Calculated properties

crystal, symmetry, theory, DOS within ~0.2 eV of EF [states/eV per atom], average vF [10⁵ m/s]
C1 Si1 Sn2, Pmm2, TPSS, 0.309, 7.546